LDA run on InGa2AlP4 (Pm) finished: energy of formation = -0.4 eV/atom